When Pr3GeO5(PO4) (P21/c) is calculated with r²SCAN, the 5d-projected electron count per Pr site in the occupied bands is 1.1, the occupied Pr 5d band center relative to the valence band maximum is -2.29 eV, the 4s-projected electron count per Ge site in the occupied bands is 0.6, the occupied Ge 4s band center relative to the valence band maximum is -6.09 eV, the 4p-projected electron count per Ge site in the occupied bands is 1.0 and the occupied Ge 4p band center relative to the valence band maximum is -3.29 eV. We ran r²SCAN on orthorhombic Cu1 La2 Pt1 Sn4 (Amm2, orthorhombic) and found that its 3d-projected electron count per Cu site in the occupied bands is 9.7, its DOS-weighted average of E − E$_F$ over occupied Cu 3d states is -3.59 eV, its 5s-projected electron count per Sn site in the occupied bands is 1.4, its DOS-weighted average of E − E$_F$ over occupied Sn 5s states is -7.90 eV, its 5p-projected electron count per Sn site in the occupied bands is 2.8 and its DOS-weighted average of E − E$_F$ over occupied Sn 5p states is -3.14 eV. We ran r²SCAN on monoclinic Cu1 Ni2 Rh3 (C2/c, monoclinic) and found that its 3d-projected electron count per Ni site in the occupied bands is 8.7, its DOS-weighted average of E − E$_F$ over occupied Ni 3d states is -2.14 eV, its 4d-projected electron count per Rh site in the occupied bands is 8.3, its DOS-weighted average of E − E$_F$ over occupied Rh 4d states is -2.99 eV, its 3d-projected electron count per Cu site in the occupied bands is 9.7 and its DOS-weighted average of E − E$_F$ over occupied Cu 3d states is -2.88 eV. We ran r2SCAN+U on rhombohedral Mn3 Nb1 O24 P6 (R3, rhombohedral) and found that its 3d-projected electron count per Mn site in the occupied bands is 4.7, its DOS-weighted average of E − E$_F$ over occupied Mn 3d states is -4.20 eV, its 4d-projected electron count per Nb site in the occupied bands is 2.5, its DOS-weighted average of E − E$_F$ over occupied Nb 4d states is -4.68 eV, its 3p-projected electron count per P site in the occupied bands is 1.0 and its DOS-weighted average of E − E$_F$ over occupied P 3p states is -5.14 eV. When orthorhombic Fe1 Ge1 Li2 O4 (Pmn2$_1$, orthorhombic) is calculated with r2SCAN+U, the 2p-projected electron count per O site in the occupied bands is 5.2 and the occupied O 2p band center relative to the valence band maximum is -3.86 eV. When tetragonal Ac5 K1 S8 (I$\bar{4}$, tetragonal) is calculated with r2SCAN+rVV10, the 3p-projected electron count per K site in the occupied bands is 6.0, the occupied K 3p band center relative to the valence band maximum is -12.42 eV, the 6d-projected electron count per Ac site in the occupied bands is 1.8, the 5f-projected electron count per Ac site in the occupied bands is 0.5, the occupied Ac 5f band center relative to the valence band maximum is -2.46 eV and the 3p-projected electron count per S site in the occupied bands is 4.7. When tetragonal Sb2 Sn1 Ti5 (I4/mcm, tetragonal) is calculated with r²SCAN, the 3d-projected electron count per Ti site in the occupied bands is 3.0, the DOS-weighted average of E − E$_F$ over occupied Ti 3d states is -1.48 eV, the 5s-projected electron count per Sn site in the occupied bands is 1.3, the DOS-weighted average of E − E$_F$ over occupied Sn 5s states is -8.48 eV, the 5p-projected electron count per Sn site in the occupied bands is 3.2 and the DOS-weighted average of E − E$_F$ over occupied Sn 5p states is -3.58 eV. We ran r²SCAN on orthorhombic Fe5 Ga3 Ge2 (Cmcm, orthorhombic) and found that its 4s-projected electron count per Ge site in the occupied bands is 1.4, its DOS-weighted average of E − E$_F$ over occupied Ge 4s states is -9.46 eV, its 4p-projected electron count per Ge site in the occupied bands is 3.0 and its DOS-weighted average of E − E$_F$ over occupied Ge 4p states is -4.16 eV. We ran r²SCAN on La3Cu2S6 (I4/mmm) and found that its 5d-projected electron count per La site in the occupied bands is 1.7, its 4f-projected electron count per La site in the occupied bands is 0.2, its DOS-weighted average of E − E$_F$ over occupied La 4f states is -2.48 eV, its 3d-projected electron count per Cu site in the occupied bands is 9.6, its DOS-weighted average of E − E$_F$ over occupied Cu 3d states is -2.98 eV and its 3p-projected electron count per S site in the occupied bands is 4.7. When TmPtGe2 (Immm) is calculated with r²SCAN, the 5d-projected electron count per Tm site in the occupied bands is 2.1, the DOS-weighted average of E − E$_F$ over occupied Tm 5d states is -3.27 eV, the 5d-projected electron count per Pt site in the occupied bands is 8.9, the DOS-weighted average of E − E$_F$ over occupied Pt 5d states is -4.56 eV, the 4s-projected electron count per Ge site in the occupied bands is 1.4 and the DOS-weighted average of E − E$_F$ over occupied Ge 4s states is -9.38 eV. When Nb9Mn2Ge8 (Pnma) is calculated with r²SCAN, the 4p-projected electron count per Ge site in the occupied bands is 2.9 and the DOS-weighted average of E − E$_F$ over occupied Ge 4p states is -3.63 eV. When Hf2Pd3Au3 (R32) is calculated with r²SCAN, the 5d-projected electron count per Hf site in the occupied bands is 3.0, the DOS-weighted average of E − E$_F$ over occupied Hf 5d states is -2.81 eV, the 4d-projected electron count per Pd site in the occupied bands is 9.3, the DOS-weighted average of E − E$_F$ over occupied Pd 4d states is -2.92 eV, the 5d-projected electron count per Au site in the occupied bands is 9.6 and the DOS-weighted average of E − E$_F$ over occupied Au 5d states is -4.97 eV. We ran r²SCAN on ZnIn9Bi2 (P4/mmm) and found that its 6s-projected electron count per Bi site in the occupied bands is 1.8, its DOS-weighted average of E − E$_F$ over occupied Bi 6s states is -10.66 eV, its 6p-projected electron count per Bi site in the occupied bands is 3.1 and its DOS-weighted average of E − E$_F$ over occupied Bi 6p states is -2.56 eV. When orthorhombic Ag3 Ba3 In2 (Cmcm, orthorhombic) is calculated with r²SCAN, the 5p-projected electron count per In site in the occupied bands is 2.8 and the DOS-weighted average of E − E$_F$ over occupied In 5p states is -1.66 eV. We ran r2SCAN+rVV10 on Y4Sb2Te (I-42d) and found that its 4d-projected electron count per Y site in the occupied bands is 2.2, its DOS-weighted average of E − E$_F$ over occupied Y 4d states is -2.34 eV, its 5s-projected electron count per Sb site in the occupied bands is 1.5, its DOS-weighted average of E − E$_F$ over occupied Sb 5s states is -9.93 eV, its 5p-projected electron count per Sb site in the occupied bands is 3.8 and its DOS-weighted average of E − E$_F$ over occupied Sb 5p states is -3.09 eV. We ran r2SCAN+U on PbCd2Ni6Te3O18 (P63/m) and found that its 6s-projected electron count per Pb site in the occupied bands is 1.9, its occupied Pb 6s band center relative to the valence band maximum is -5.93 eV, its 6p-projected electron count per Pb site in the occupied bands is 0.8, its occupied Pb 6p band center relative to the valence band maximum is -3.37 eV, its 4d-projected electron count per Cd site in the occupied bands is 9.9 and its occupied Cd 4d band center relative to the valence band maximum is -6.61 eV. When tetragonal Au4 Bi1 In3 Sr2 (P$\bar{4}$m2, tetragonal) is calculated with r²SCAN, the 5d-projected electron count per Au site in the occupied bands is 9.7, the DOS-weighted average of E − E$_F$ over occupied Au 5d states is -4.75 eV, the 5s-projected electron count per In site in the occupied bands is 1.5, the DOS-weighted average of E − E$_F$ over occupied In 5s states is -5.55 eV, the 5p-projected electron count per In site in the occupied bands is 2.5 and the DOS-weighted average of E − E$_F$ over occupied In 5p states is -2.76 eV. We ran r²SCAN on tetragonal Ir4 Sn1 Y5 (P4/mmm, tetragonal) and found that its 4d-projected electron count per Y site in the occupied bands is 2.1, its DOS-weighted average of E − E$_F$ over occupied Y 4d states is -2.84 eV, its 5d-projected electron count per Ir site in the occupied bands is 8.1, its DOS-weighted average of E − E$_F$ over occupied Ir 5d states is -2.66 eV, its 5s-projected electron count per Sn site in the occupied bands is 1.4 and its DOS-weighted average of E − E$_F$ over occupied Sn 5s states is -7.37 eV. When monoclinic Ge3 Ir4 La4 (C2/c, monoclinic) is calculated with r²SCAN, the 5d-projected electron count per La site in the occupied bands is 2.1, the DOS-weighted average of E − E$_F$ over occupied La 5d states is -2.86 eV, the 4f-projected electron count per La site in the occupied bands is 0.2, the DOS-weighted average of E − E$_F$ over occupied La 4f states is -2.11 eV, the 5d-projected electron count per Ir site in the occupied bands is 8.0 and the DOS-weighted average of E − E$_F$ over occupied Ir 5d states is -2.81 eV. When LaAg2Au2 (I4/mmm) is calculated with r²SCAN, the 5d-projected electron count per Au site in the occupied bands is 9.6 and the DOS-weighted average of E − E$_F$ over occupied Au 5d states is -4.82 eV. We ran r2SCAN+rVV10 on rhombohedral Mo1 S1 Se9 Ta4 (R3m, rhombohedral) and found that its 5d-projected electron count per Ta site in the occupied bands is 3.9, its 4d-projected electron count per Mo site in the occupied bands is 5.2, its DOS-weighted average of E − E$_F$ over occupied Mo 4d states is -2.86 eV, its 4p-projected electron count per Se site in the occupied bands is 4.3, its DOS-weighted average of E − E$_F$ over occupied Se 4p states is -3.20 eV and its 3p-projected electron count per S site in the occupied bands is 4.4. We ran r²SCAN on Remeika phase La$_3$Co$_4$Sn$_{13}$ and found that its 5d-projected electron count per La site in the occupied bands is 2.4, its DOS-weighted average of E − E$_F$ over occupied La 5d states is -2.93 eV, its 4f-projected electron count per La site in the occupied bands is 0.2, its DOS-weighted average of E − E$_F$ over occupied La 4f states is -1.56 eV, its 3d-projected electron count per Co site in the occupied bands is 8.0 and its DOS-weighted average of E − E$_F$ over occupied Co 3d states is -1.57 eV. When monoclinic Mo1 Nd1 O8 Re1 (P2$_1$/c, monoclinic) is calculated with r²SCAN, the 5d-projected electron count per Nd site in the occupied bands is 1.1, the occupied Nd 5d band center relative to the valence band maximum is -2.85 eV, the 4d-projected electron count per Mo site in the occupied bands is 3.4, the occupied Mo 4d band center relative to the valence band maximum is -3.29 eV, the 5d-projected electron count per Re site in the occupied bands is 3.8 and the occupied Re 5d band center relative to the valence band maximum is -4.73 eV. When rhombohedral Cd2 O6 Sb1 Tm1 (R3, rhombohedral) is calculated with r²SCAN, the 5p-projected electron count per Sb site in the occupied bands is 1.1, the occupied Sb 5p band center relative to the valence band maximum is -4.17 eV, the 2p-projected electron count per O site in the occupied bands is 5.1 and the occupied O 2p band center relative to the valence band maximum is -1.99 eV. When rhombohedral C4 Cd3 Mg1 O12 (R$\bar{3}$, rhombohedral) is calculated with r²SCAN, the 4d-projected electron count per Cd site in the occupied bands is 10, the occupied Cd 4d band center relative to the valence band maximum is -6.36 eV, the 2p-projected electron count per C site in the occupied bands is 1.4, the occupied C 2p band center relative to the valence band maximum is -6.40 eV, the 2p-projected electron count per O site in the occupied bands is 4.9 and the occupied O 2p band center relative to the valence band maximum is -3.62 eV. When trigonal O6 Pu2 Tl1 (P312, trigonal) is calculated with r2SCAN+U, the 5f-projected electron count per Pu site in the occupied bands is 4.7, the occupied Pu 5f band center relative to the valence band maximum is -1.84 eV, the 2p-projected electron count per O site in the occupied bands is 4.6 and the occupied O 2p band center relative to the valence band maximum is -2.84 eV. We ran r2SCAN+rVV10 on monoclinic Bi1 S3 Y1 (P2$_1$/m, monoclinic) and found that its 4d-projected electron count per Y site in the occupied bands is 1.7, its 6s-projected electron count per Bi site in the occupied bands is 1.9, its occupied Bi 6s band center relative to the valence band maximum is -10.00 eV, its 6p-projected electron count per Bi site in the occupied bands is 2.2, its 3p-projected electron count per S site in the occupied bands is 4.7 and its occupied S 3p band center relative to the valence band maximum is -2.20 eV. We ran r²SCAN on orthorhombic Au2 In2 Sc3 (Cmmm, orthorhombic) and found that its 5p-projected electron count per In site in the occupied bands is 2.6 and its DOS-weighted average of E − E$_F$ over occupied In 5p states is -2.51 eV. We ran r²SCAN on tetragonal Al2 Pd3 Zr1 (P4/mmm, tetragonal) and found that its 4d-projected electron count per Zr site in the occupied bands is 3.0, its DOS-weighted average of E − E$_F$ over occupied Zr 4d states is -1.91 eV, its 4d-projected electron count per Pd site in the occupied bands is 9.3, its DOS-weighted average of E − E$_F$ over occupied Pd 4d states is -4.03 eV, its 3p-projected electron count per Al site in the occupied bands is 2.2 and its DOS-weighted average of E − E$_F$ over occupied Al 3p states is -4.24 eV. When Ag2MnGeTe4 (I-42m) is calculated with r2SCAN+rVV10, the 4d-projected electron count per Ag site in the occupied bands is 9.9, the occupied Ag 4d band center relative to the valence band maximum is -4.05 eV, the 3d-projected electron count per Mn site in the occupied bands is 5.4, the occupied Mn 3d band center relative to the valence band maximum is -3.48 eV, the 4s-projected electron count per Ge site in the occupied bands is 1.4 and the occupied Ge 4s band center relative to the valence band maximum is -9.62 eV. When hexagonal B1 O3 Sb1 Sr3 (P6$_3$/mmc, hexagonal) is calculated with r²SCAN, the 2p-projected electron count per O site in the occupied bands is 5.1 and the occupied O 2p band center relative to the valence band maximum is -4.16 eV. When orthorhombic Au5 Rh1 Y6 (Immm, orthorhombic) is calculated with r²SCAN, the 4d-projected electron count per Y site in the occupied bands is 2.1, the DOS-weighted average of E − E$_F$ over occupied Y 4d states is -2.57 eV, the 4d-projected electron count per Rh site in the occupied bands is 8.5, the DOS-weighted average of E − E$_F$ over occupied Rh 4d states is -2.24 eV, the 5d-projected electron count per Au site in the occupied bands is 9.6 and the DOS-weighted average of E − E$_F$ over occupied Au 5d states is -5.08 eV.